Relaxed structures from a DFT study of Na on In's site in In2O3 (Ia-3)

They can include metastable forms and reference structures, such as a clean host or a free molecule. Learned potentials proposed many of the starting structures, and made any amorphous part.

A periodic cell (In63NaO96, charge +1, net moment 1 μB), relaxed in HSE06:
160
Lattice="0 -10.157 -10.157 0 -10.157 10.157 -10.157 0 10.157" pbc="T T T"
In -2.205 -10.143 -7.597
In -0.003 -7.624 -7.273
O -0.963 -11.569 -6.411
O -1.413 -8.819 -6.037
In -2.492 -12.368 -5.1
In -0.005 -5.082 -5.079
In -5.029 -10.22 -5.042
O -1.402 -13.885 -4.104
O -3.66 -8.816 -4.099
O -3.99 -11.619 -3.759
O -0.965 -6.508 -3.733
O -1.289 -11.124 -3.649
O -6.076 -9.652 -3.079
In -2.209 -15.222 -2.55
In -2.825 -10.154 -2.536
In -2.178 -5.066 -2.548
In -0.05 -17.758 -2.296
In -5.013 -12.691 -2.267
O -6.086 -10.629 -1.982
O -3.732 -14.255 -1.421
O -0.963 -13.825 -1.35
O -1.288 -9.186 -1.422
O -3.984 -8.685 -1.308
O -0.972 -3.655 -1.35
O -1.427 -16.582 -0.995
O -3.668 -11.495 -0.978
O -1.401 -6.415 -0.979
In -5.077 -15.206 0.001
In -0.018 -15.25 -0.003
In -2.533 -13.034 -0.005
In -5.022 -10.09 -0.031
In -2.48 -7.937 0.027
In -5.062 -5.058 0.01
In -0.007 -5.087 -0.005
In -2.545 -2.892 -0.013
In -0.075 -0.094 0.02
In -7.723 -12.403 0.056
O -1.417 -11.5 0.95
O -6.498 -8.809 0.926
O -3.663 -16.566 0.981
O -3.648 -6.413 0.977
O -1.473 -1.365 1.009
O -6.085 -11.548 1.181
O -0.986 -18.906 1.342
O -4.124 -13.794 1.335
O -0.964 -8.751 1.341
O -4.109 -3.647 1.341
O -1.361 -14.27 1.409
O -3.729 -9.173 1.436
O -1.348 -4.113 1.418
O -8.853 -11.152 1.476
O -6.403 -6.029 1.455
In -0.014 -12.702 2.191
In -5.06 -7.615 2.202
In -0.035 -2.565 2.23
In -2.887 -15.234 2.543
In -2.198 -10.171 2.537
In -7.287 -10.146 2.507
In -2.889 -5.073 2.539
In -5.092 -12.692 2.851
In -0.029 -7.613 2.868
In -5.076 -2.542 2.891
O -3.763 -11.138 3.635
O -1.353 -6.048 3.646
O -4.117 -16.676 3.746
O -1.354 -16.217 3.655
O -6.421 -14.289 3.664
O -1.011 -11.583 3.715
O -8.809 -9.183 3.652
O -6.056 -8.747 3.708
O -4.118 -6.496 3.739
O -6.434 -4.092 3.66
O -3.728 -0.978 3.652
O -9.188 -13.807 3.753
O -6.507 -11.521 4.031
O -3.672 -13.902 4.097
O -1.435 -8.814 4.1
O -8.741 -6.43 4.105
O -3.651 -3.739 4.103
In -2.527 -17.438 5.084
In -5.07 -15.265 5.079
In -7.606 -13.059 5.073
In -2.55 -12.36 5.075
In -10.127 -10.16 5.084
In -5.087 -10.162 5.059
In -0.014 -10.16 5.079
In -7.613 -7.958 5.074
In -2.561 -7.276 5.062
In -5.089 -5.074 5.072
In -0.02 -5.062 5.067
In -7.653 -2.88 5.071
O -1.424 -13.892 6.044
O -8.693 -11.518 6.05
O -3.669 -8.813 6.048
O -6.473 -16.754 6.107
O -6.498 -6.424 6.052
O -6.051 -13.885 6.421
O -4.146 -11.591 6.406
O -9.163 -8.742 6.425
O -1.015 -6.469 6.39
O -6.044 -3.649 6.409
O -3.726 -16.206 6.504
O -8.802 -14.306 6.514
O -1.386 -11.115 6.509
O -6.41 -9.189 6.489
O -3.747 -6.04 6.497
O -8.811 -4.139 6.498
In -10.128 -12.701 7.281
In -5.078 -7.606 7.274
In -4.994 -17.773 7.351
In -7.269 -15.28 7.62
In -7.939 -10.159 7.621
In -2.901 -10.154 7.611
In -7.269 -5.057 7.607
In -5.085 -12.705 7.956
In -10.125 -7.614 7.959
O -8.82 -16.318 8.725
O -3.737 -14.262 8.727
O -1.286 -9.172 8.721
O -8.79 -6.038 8.749
O -6.03 -16.646 8.841
O -9.163 -11.58 8.814
O -6.405 -11.128 8.752
O -4.094 -8.725 8.824
O -6.04 -6.442 8.817
O -9.194 -1.499 8.919
O -6.479 -3.565 9.142
O -6.51 -13.905 9.178
O -3.652 -11.491 9.18
O -8.692 -8.812 9.193
O -8.749 -18.973 9.408
In -7.577 -17.352 10.217
In -7.614 -12.36 10.164
In -10.129 -10.161 10.157
In -5.072 -10.159 10.179
In -2.537 -7.945 10.17
In -7.608 -7.267 10.172
O -8.746 -13.908 11.104
O -6.493 -8.803 11.204
O -8.755 -3.78 11.166
O -9.191 -16.645 11.505
O -6.051 -11.575 11.517
O -9.19 -6.514 11.497
O -8.808 -11.144 11.59
O -3.747 -9.17 11.599
O -6.416 -6.035 11.575
In -5.088 -7.622 12.389
In -7.977 -15.223 12.71
In -7.279 -10.176 12.734
In -7.966 -5.087 12.699
O -8.834 -9.171 13.779
O -9.21 -13.841 13.866
O -6.076 -8.751 14.059
O -8.758 -6.38 14.243
O -6.48 -11.496 14.296
In -7.719 -7.915 15.189
O -8.885 -11.595 16.071
O -9.195 -8.63 16.504
In -10.14 -12.68 17.425
Na -8.173 -10.209 17.704

A periodic cell (In63NaO96), relaxed in HSE06:
160
Lattice="0 -10.157 -10.157 0 -10.157 10.157 -10.157 0 10.157" pbc="T T T"
In -2.192 -10.149 -7.619
In -0.007 -7.619 -7.275
O -0.959 -11.57 -6.418
O -1.415 -8.821 -6.031
In -2.483 -12.376 -5.107
In -0.002 -5.082 -5.077
In -5.023 -10.227 -5.047
O -1.401 -13.896 -4.103
O -3.661 -8.819 -4.099
O -3.981 -11.627 -3.766
O -1.287 -11.127 -3.654
O -0.966 -6.509 -3.73
O -6.068 -9.67 -3.087
In -2.182 -15.251 -2.533
In -2.825 -10.159 -2.54
In -2.182 -5.068 -2.546
In -5.002 -12.699 -2.272
O -6.068 -10.649 -1.992
O -3.725 -14.266 -1.424
O -1.287 -9.191 -1.425
O -0.979 -3.666 -1.354
O -0.966 -13.81 -1.349
O -3.981 -8.692 -1.313
O -1.421 -16.579 -0.966
O -3.661 -11.5 -0.98
O -1.401 -6.423 -0.976
In -5.073 -15.209 -0.001
In -0.002 -15.237 -0.002
In -2.527 -13.036 -0.007
In -7.72 -12.397 0.045
In -5.023 -10.092 -0.032
In -2.483 -7.943 0.028
In -5.079 -5.078 0.009
In -0.009 -5.083 -0.007
In -2.537 -2.881 -0.01
O -6.473 -8.814 0.945
O -3.67 -16.572 0.981
O -1.415 -11.498 0.952
O -3.646 -6.417 0.977
O -1.433 -1.346 0.979
O -6.072 -11.562 1.176
O -4.118 -13.799 1.334
O -0.959 -8.749 1.339
O -4.11 -3.656 1.339
O -1.002 -18.895 1.361
O -1.358 -14.263 1.415
O -3.72 -9.178 1.434
O -6.428 -6.058 1.423
O -1.348 -4.111 1.419
O -8.832 -11.147 1.473
In -0.007 -12.7 2.196
In -5.073 -7.612 2.193
In -0.025 -2.547 2.208
In -2.885 -15.238 2.539
In -2.193 -10.17 2.54
In -7.278 -10.141 2.501
In -2.885 -5.081 2.539
In -5.088 -12.694 2.848
In -0.025 -7.615 2.87
In -5.073 -2.549 2.885
O -3.758 -11.141 3.636
O -8.807 -9.182 3.65
O -3.72 -0.984 3.643
O -4.118 -16.677 3.744
O -1.358 -16.213 3.663
O -6.419 -14.287 3.66
O -9.195 -13.808 3.74
O -1.002 -11.581 3.717
O -6.053 -8.745 3.717
O -4.11 -6.506 3.739
O -1.348 -6.051 3.659
O -6.428 -4.104 3.655
O -6.503 -11.52 4.028
O -3.67 -13.903 4.097
O -1.433 -8.816 4.099
O -8.741 -6.432 4.115
O -3.646 -3.745 4.1
In -2.527 -17.439 5.085
In -5.073 -15.267 5.079
In -7.611 -13.056 5.063
In -2.544 -12.36 5.077
In -10.129 -10.157 5.078
In -5.084 -10.162 5.059
In -0.002 -10.155 5.093
In -7.614 -7.961 5.072
In -2.537 -7.281 5.088
In -5.079 -5.084 5.069
In -0.009 -5.079 5.085
In -7.65 -2.883 5.07
O -1.421 -13.896 6.044
O -8.693 -11.509 6.042
O -3.672 -8.816 6.048
O -6.47 -16.751 6.096
O -6.494 -6.427 6.052
O -6.047 -13.882 6.419
O -4.147 -11.594 6.407
O -9.166 -8.74 6.426
O -0.979 -6.496 6.431
O -6.036 -3.655 6.403
O -3.725 -16.21 6.501
O -8.792 -14.282 6.488
O -1.386 -11.124 6.502
O -6.416 -9.192 6.485
O -3.736 -6.046 6.501
O -8.807 -4.142 6.499
In -5.002 -17.776 7.35
In -10.127 -12.705 7.274
In -5.082 -7.609 7.272
In -7.266 -15.264 7.628
In -7.944 -10.159 7.617
In -2.911 -10.159 7.617
In -7.266 -5.055 7.607
In -10.133 -17.801 7.962
In -5.082 -12.71 7.963
In -10.127 -7.614 7.961
O -8.807 -16.176 8.736
O -3.736 -14.273 8.734
O -6.416 -11.127 8.75
O -1.386 -9.195 8.733
O -8.792 -6.037 8.746
O -6.036 -16.663 8.832
O -9.166 -11.579 8.809
O -4.147 -8.725 8.828
O -6.047 -6.437 8.816
O -9.196 -1.531 8.917
O -6.47 -3.568 9.139
O -6.494 -13.892 9.183
O -3.672 -11.503 9.187
O -8.693 -8.81 9.193
O -8.867 -18.884 9.312
In -0.002 -10.164 10.142
In -7.65 -17.436 10.165
In -7.614 -12.358 10.163
In -10.129 -10.162 10.157
In -5.084 -10.157 10.176
In -2.544 -7.958 10.158
In -7.611 -7.263 10.172
O -8.741 -13.887 11.12
O -6.503 -8.799 11.207
O -8.75 -3.781 11.155
O -9.203 -16.631 11.523
O -6.053 -11.574 11.518
O -9.195 -6.511 11.495
O -8.807 -11.137 11.585
O -3.758 -9.178 11.599
O -6.419 -6.032 11.575
In -5.088 -7.625 12.387
In -7.971 -15.238 12.696
In -7.278 -10.177 12.734
In -7.971 -5.081 12.696
O -8.832 -9.172 13.762
O -9.203 -13.845 13.869
O -6.072 -8.757 14.059
O -8.75 -6.381 14.237
O -6.473 -11.504 14.29
In -7.72 -7.921 15.19
O -8.868 -11.592 16.08
O -9.196 -8.631 16.475
In -10.133 -12.675 17.43
Na -8.175 -10.159 17.774

A periodic cell (In63NaO96, charge -1, net moment 1 μB), relaxed in HSE06:
160
Lattice="0 -10.157 -10.157 0 -10.157 10.157 -10.157 0 10.157" pbc="T T T"
In -2.194 -10.147 -7.62
In -0.007 -7.617 -7.277
O -0.959 -11.568 -6.418
O -1.416 -8.82 -6.032
In -2.483 -12.375 -5.108
In -0.001 -5.08 -5.077
In -5.024 -10.224 -5.048
O -1.402 -13.895 -4.103
O -3.661 -8.818 -4.099
O -3.981 -11.625 -3.768
O -1.287 -11.126 -3.654
O -0.966 -6.507 -3.731
O -6.071 -9.667 -3.088
In -2.183 -15.249 -2.534
In -2.825 -10.157 -2.54
In -2.183 -5.066 -2.546
In -5.003 -12.697 -2.273
O -6.072 -10.649 -1.992
O -3.725 -14.263 -1.426
O -1.287 -9.189 -1.426
O -0.98 -3.663 -1.354
O -0.966 -13.807 -1.349
O -3.981 -8.689 -1.312
O -1.42 -16.577 -0.967
O -3.661 -11.497 -0.981
O -1.402 -6.42 -0.978
In -5.073 -15.207 -0.002
In -0.001 -15.235 -0.003
In -2.528 -13.034 -0.008
In -7.719 -12.395 0.043
In -5.024 -10.091 -0.032
In -2.483 -7.94 0.028
In -5.079 -5.076 0.009
In -0.009 -5.081 -0.008
In -2.537 -2.878 -0.011
O -6.474 -8.812 0.945
O -3.668 -16.57 0.981
O -1.416 -11.494 0.952
O -3.645 -6.414 0.977
O -1.434 -1.343 0.979
O -6.071 -11.56 1.177
O -4.116 -13.796 1.332
O -0.959 -8.746 1.337
O -4.109 -3.654 1.338
O -1.001 -18.892 1.359
O -1.355 -14.26 1.415
O -3.72 -9.174 1.434
O -6.427 -6.056 1.423
O -1.347 -4.109 1.419
O -8.834 -11.144 1.472
In -0.007 -12.698 2.197
In -5.073 -7.61 2.193
In -0.024 -2.545 2.208
In -2.883 -15.236 2.538
In -2.194 -10.167 2.54
In -7.278 -10.139 2.501
In -2.884 -5.079 2.538
In -5.088 -12.691 2.846
In -0.024 -7.613 2.869
In -5.073 -2.548 2.883
O -3.758 -11.138 3.635
O -8.808 -9.179 3.648
O -3.72 -0.983 3.643
O -4.116 -16.675 3.745
O -1.355 -16.211 3.661
O -6.418 -14.283 3.658
O -9.194 -13.806 3.741
O -1.001 -11.579 3.717
O -6.054 -8.74 3.717
O -4.109 -6.504 3.739
O -1.347 -6.049 3.658
O -6.427 -4.102 3.653
O -6.503 -11.515 4.029
O -3.668 -13.902 4.095
O -1.434 -8.815 4.098
O -8.74 -6.428 4.114
O -3.645 -3.744 4.1
In -2.528 -17.438 5.084
In -5.073 -15.264 5.078
In -7.61 -13.052 5.063
In -2.543 -12.359 5.076
In -10.129 -10.155 5.077
In -5.084 -10.16 5.059
In -0.002 -10.152 5.092
In -7.614 -7.957 5.071
In -2.537 -7.279 5.087
In -5.079 -5.081 5.068
In -0.009 -5.077 5.085
In -7.649 -2.88 5.07
O -1.42 -13.894 6.043
O -8.694 -11.505 6.043
O -3.671 -8.814 6.047
O -6.472 -16.746 6.097
O -6.495 -6.422 6.051
O -6.047 -13.878 6.418
O -4.145 -11.592 6.406
O -9.166 -8.737 6.424
O -0.98 -6.495 6.431
O -6.036 -3.652 6.4
O -3.725 -16.208 6.503
O -8.794 -14.279 6.489
O -1.384 -11.122 6.502
O -6.415 -9.188 6.486
O -3.737 -6.044 6.5
O -8.807 -4.139 6.499
In -5.003 -17.775 7.349
In -10.127 -12.703 7.275
In -5.082 -7.607 7.273
In -7.266 -15.263 7.626
In -7.942 -10.157 7.617
In -2.909 -10.157 7.617
In -7.266 -5.052 7.607
In -10.133 -17.799 7.961
In -5.082 -12.708 7.96
In -10.127 -7.612 7.959
O -8.808 -16.175 8.735
O -3.738 -14.271 8.733
O -6.415 -11.126 8.748
O -1.384 -9.193 8.731
O -8.794 -6.036 8.744
O -6.036 -16.663 8.834
O -9.166 -11.578 8.81
O -4.145 -8.723 8.828
O -6.047 -6.437 8.815
O -9.198 -1.528 8.916
O -6.471 -3.569 9.137
O -6.496 -13.892 9.183
O -3.672 -11.5 9.186
O -8.694 -8.809 9.191
O -8.866 -18.883 9.31
In -0.002 -10.162 10.141
In -7.649 -17.435 10.164
In -7.614 -12.357 10.162
In -10.129 -10.16 10.156
In -5.084 -10.155 10.175
In -2.543 -7.956 10.158
In -7.61 -7.263 10.171
O -8.74 -13.887 11.12
O -6.503 -8.8 11.205
O -8.75 -3.779 11.154
O -9.201 -16.63 11.521
O -6.054 -11.574 11.516
O -9.194 -6.509 11.493
O -8.808 -11.136 11.585
O -3.758 -9.177 11.599
O -6.417 -6.032 11.575
In -5.088 -7.623 12.388
In -7.97 -15.236 12.695
In -7.278 -10.175 12.733
In -7.968 -5.079 12.695
O -8.834 -9.171 13.762
O -9.201 -13.842 13.869
O -6.071 -8.755 14.057
O -8.75 -6.379 14.237
O -6.474 -11.502 14.288
In -7.719 -7.919 15.191
O -8.866 -11.589 16.08
O -9.198 -8.629 16.475
In -10.133 -12.673 17.429
Na -8.176 -10.157 17.774

A periodic cell (In63NaO96, net moment 2 μB), relaxed in HSE06:
160
Lattice="0 -10.157 -10.157 0 -10.157 10.157 -10.157 0 10.157" pbc="T T T"
In -2.199 -10.138 -7.631
In -0.018 -7.61 -7.282
O -0.967 -11.573 -6.388
O -1.423 -8.816 -6.01
In -2.536 -12.347 -5.076
In -0.001 -10.155 -5.072
In -0.001 -5.08 -5.078
O -1.42 -13.891 -4.104
O -3.668 -8.81 -4.101
O -4.103 -11.579 -3.735
O -0.972 -6.497 -3.729
O -1.34 -11.127 -3.644
In -2.19 -15.231 -2.536
In -2.883 -10.157 -2.537
In -2.195 -5.076 -2.534
In -5.073 -12.694 -2.189
In -0.002 -7.619 -2.196
O -3.734 -14.263 -1.418
O -6.379 -11.125 -1.415
O -1.343 -9.187 -1.419
O -0.967 -13.797 -1.34
O -4.106 -8.732 -1.341
O -0.98 -3.659 -1.334
O -1.417 -16.537 -0.963
O -3.637 -11.499 -0.969
O -1.426 -6.428 -0.973
In -2.535 -13.042 0.003
In -7.629 -12.361 0.014
In -5.069 -10.162 0
In -0.001 -10.158 0.001
In -2.541 -7.963 0
In -5.079 -5.08 0.001
In -0.007 -5.091 -0.001
In -2.545 -2.885 0.018
Na -0.001 -0.001 0.001
O -3.667 -16.58 0.959
O -1.419 -11.502 0.978
O -6.503 -8.824 0.97
O -3.665 -6.433 0.972
O -1.517 -1.418 1.095
O -6.014 -11.585 1.342
O -0.979 -8.74 1.346
O -1.105 -18.788 1.42
O -1.342 -14.264 1.427
O -4.103 -13.824 1.35
O -3.738 -9.189 1.424
O -6.426 -6.056 1.416
O -1.344 -4.156 1.426
O -4.118 -3.677 1.352
O -8.738 -11.266 1.523
In 0.001 -12.698 2.198
In -5.086 -7.622 2.194
In -0.023 -2.539 2.196
In -2.883 -15.246 2.537
In -7.276 -10.177 2.545
In -2.197 -10.16 2.543
In -2.889 -5.091 2.544
In -5.071 -12.702 2.89
In -0.003 -7.623 2.886
In -5.07 -2.538 2.883
O -8.823 -9.186 3.649
O -4.112 -16.66 3.732
O -1.352 -16.196 3.676
O -6.427 -14.27 3.658
O -9.201 -13.825 3.732
O -0.974 -11.582 3.738
O -3.729 -11.13 3.666
O -6.058 -8.742 3.729
O -4.113 -6.503 3.736
O -1.351 -6.059 3.67
O -6.422 -4.114 3.657
O -3.733 -0.958 3.664
O -3.656 -13.894 4.114
O -6.482 -11.509 4.119
O -1.426 -8.818 4.11
O -8.745 -6.428 4.102
O -3.657 -3.733 4.11
In -2.544 -17.428 5.087
In -5.082 -15.241 5.076
In -7.623 -13.04 5.067
In -2.536 -12.355 5.087
In -5.079 -10.159 5.079
In -0.001 -10.162 5.073
In -7.623 -7.962 5.071
In -2.536 -7.277 5.091
In -5.076 -5.076 5.082
In -0.001 -5.08 5.079
In -7.615 -2.889 5.072
In -5.079 -0.002 5.079
O -6.502 -16.584 6.048
O -8.732 -11.499 6.048
O -3.676 -8.808 6.039
O -6.502 -6.423 6.045
O -1.414 -13.889 6.057
O -6.045 -13.814 6.423
O -4.101 -11.575 6.429
O -9.184 -8.735 6.421
O -0.957 -6.492 6.427
O -6.047 -3.657 6.427
O -6.425 -19.359 6.495
O -3.737 -16.203 6.502
O -8.808 -14.258 6.488
O -1.335 -11.131 6.51
O -6.43 -9.187 6.492
O -3.731 -6.047 6.501
O -8.806 -4.121 6.482
In -5.088 -17.779 7.276
In -10.155 -12.694 7.272
In -5.087 -7.615 7.268
In -7.27 -15.227 7.614
In -7.961 -10.156 7.616
In -2.883 -10.141 7.613
In -7.276 -5.071 7.621
In -10.136 -17.778 7.963
In -5.073 -12.695 7.964
O -1.421 -9.051 8.636
O -8.815 -16.161 8.732
O -3.732 -14.261 8.743
O -6.421 -11.128 8.735
O -8.817 -6.053 8.731
O -9.053 -1.529 8.739
O -6.04 -16.64 8.807
O -9.18 -11.577 8.813
O -4.144 -8.732 8.816
O -6.055 -6.493 8.808
O -8.641 -18.899 9.063
O -6.493 -13.884 9.186
O -3.656 -11.493 9.188
O -8.74 -8.815 9.18
O -6.492 -3.737 9.199
In -7.614 -17.432 10.14
In -2.529 -7.956 10.145
In -10.152 -15.226 10.159
In -7.618 -12.354 10.158
In -5.089 -10.155 10.159
In -7.623 -7.275 10.155
In -5.079 -5.08 10.158
O -8.733 -13.889 11.132
O -6.522 -8.818 11.128
O -8.742 -3.78 11.122
O -9.179 -16.658 11.492
O -6.052 -11.585 11.5
O -9.191 -6.52 11.498
O -8.815 -11.13 11.577
O -3.78 -9.192 11.574
O -6.425 -6.054 11.577
In -5.086 -7.623 12.347
In -7.964 -15.241 12.693
In -7.276 -10.16 12.695
In -7.969 -5.087 12.694
O -8.818 -9.191 13.802
O -9.186 -13.82 13.887
O -6.056 -8.739 13.893
O -6.49 -11.507 14.259
O -8.739 -6.426 14.263
In -7.622 -7.97 15.234
O -8.736 -11.501 16.168
O -9.191 -8.743 16.546
In -10.14 -12.707 17.44
In -7.96 -10.179 17.79

A periodic cell (In63NaO96, charge -2), relaxed in HSE06:
160
Lattice="0 -10.157 -10.157 0 -10.157 10.157 -10.157 0 10.157" pbc="T T T"
In -2.182 -10.144 -7.645
In -0.023 -7.62 -7.283
O -0.957 -11.575 -6.369
O -1.422 -8.814 -5.99
In -2.529 -12.339 -5.08
In -0.002 -10.151 -5.073
In -0.001 -5.08 -5.078
O -1.423 -13.89 -4.102
O -3.668 -8.81 -4.094
O -4.104 -11.581 -3.731
O -0.973 -6.496 -3.725
O -1.34 -11.125 -3.628
In -0.001 -12.692 -2.885
In -2.182 -15.239 -2.527
In -2.887 -10.159 -2.533
In -2.197 -5.072 -2.534
In -5.081 -12.687 -2.18
In -0.004 -7.618 -2.192
O -3.733 -14.262 -1.421
O -6.37 -11.114 -1.416
O -1.344 -9.187 -1.416
O -0.967 -13.787 -1.338
O -4.105 -8.731 -1.338
O -0.985 -3.669 -1.343
O -1.418 -16.528 -0.955
O -3.63 -11.497 -0.966
O -1.427 -6.433 -0.972
In -2.535 -13.045 0
In -7.646 -12.34 0.015
In -5.075 -10.16 0.008
In -0.001 -10.159 0.001
In -2.542 -7.965 0.004
In -5.079 -5.08 0.001
In -0.008 -5.085 0.002
In -2.539 -2.874 0.023
Na -0.001 -0.001 0
O -3.669 -16.584 0.958
O -1.417 -11.502 0.972
O -6.491 -8.815 0.985
O -3.664 -6.433 0.973
O -1.53 -1.428 1.1
O -4.096 -13.826 1.349
O -5.991 -11.58 1.345
O -0.973 -8.742 1.344
O -1.1 -18.787 1.428
O -1.34 -14.263 1.428
O -3.726 -9.186 1.427
O -6.422 -6.052 1.415
O -1.345 -4.168 1.422
O -4.126 -3.677 1.354
O -8.731 -11.258 1.529
In -5.087 -7.624 2.197
In -0.015 -2.513 2.182
In -2.885 -15.253 2.531
In -7.285 -10.181 2.539
In -2.194 -10.162 2.542
In -2.886 -5.087 2.541
In -5.072 -12.699 2.886
In -0.001 -7.625 2.887
In -5.064 -2.531 2.884
O -4.113 -16.663 3.733
O -1.354 -16.19 3.676
O -6.426 -14.271 3.654
O -9.2 -13.826 3.732
O -0.974 -11.585 3.726
O -3.726 -11.131 3.664
O -8.814 -9.174 3.668
O -6.051 -8.744 3.737
O -4.111 -6.501 3.738
O -1.349 -6.063 3.668
O -6.421 -4.112 3.658
O -3.732 -0.959 3.669
O -3.658 -13.896 4.112
O -6.483 -11.511 4.126
O -1.428 -8.819 4.105
O -8.743 -6.422 4.107
O -3.653 -3.733 4.113
In -2.542 -17.431 5.087
In -5.084 -15.242 5.075
In -7.628 -13.042 5.063
In -2.535 -12.354 5.087
In -5.079 -10.159 5.079
In 0.001 -10.166 5.075
In -7.623 -7.963 5.072
In -2.531 -7.275 5.095
In -5.075 -5.076 5.084
In -0.001 -5.08 5.079
In -7.617 -2.886 5.072
In -5.079 -0.002 5.079
O -6.505 -16.584 6.045
O -3.676 -8.806 6.033
O -6.5 -6.421 6.047
O -1.415 -13.895 6.051
O -8.731 -11.498 6.053
O -6.047 -13.816 6.421
O -4.107 -11.573 6.421
O -9.185 -8.732 6.432
O -0.958 -6.491 6.426
O -6.045 -3.654 6.426
O -6.426 -19.358 6.49
O -3.738 -16.205 6.5
O -8.81 -14.254 6.49
O -1.345 -11.143 6.49
O -6.432 -9.186 6.495
O -3.733 -6.046 6.505
O -8.805 -4.127 6.483
In -5.095 -17.786 7.274
In -5.087 -7.618 7.273
In -7.273 -15.23 7.617
In -7.965 -10.155 7.617
In -2.873 -10.136 7.619
In -7.274 -5.064 7.628
In -10.144 -17.804 7.977
In -5.072 -12.693 7.962
O -1.427 -9.059 8.629
O -8.813 -16.149 8.736
O -3.737 -14.265 8.743
O -6.432 -11.131 8.731
O -8.819 -6.054 8.73
O -9.058 -1.53 8.731
O -6.033 -16.64 8.805
O -9.186 -11.575 8.815
O -4.167 -8.737 8.813
O -6.063 -6.491 8.809
O -8.629 -18.889 9.058
O -6.495 -13.884 9.185
O -3.668 -11.502 9.173
O -8.741 -8.816 9.186
O -6.49 -3.733 9.2
In -7.619 -17.443 10.136
In -2.512 -7.977 10.143
In -10.151 -15.232 10.156
In -7.617 -12.352 10.155
In -5.084 -10.157 10.151
In -7.624 -7.273 10.158
In -5.079 -5.08 10.158
O -8.731 -13.884 11.13
O -6.529 -8.82 11.124
O -8.741 -3.79 11.114
O -9.174 -16.648 11.502
O -6.054 -11.586 11.497
O -9.192 -6.53 11.496
O -8.815 -11.13 11.574
O -3.789 -9.203 11.575
O -6.426 -6.055 11.58
In -5.077 -7.63 12.338
In -10.155 -12.699 12.351
In -7.962 -15.245 12.692
In -7.272 -10.158 12.692
In -7.977 -5.078 12.686
O -8.819 -9.192 13.787
O -9.185 -13.821 13.883
O -6.054 -8.736 13.89
O -6.491 -11.507 14.253
O -8.736 -6.426 14.261
In -7.63 -7.978 15.238
O -8.736 -11.503 16.149
O -9.202 -8.742 16.527
In -10.136 -12.697 17.442
In -7.977 -10.173 17.803
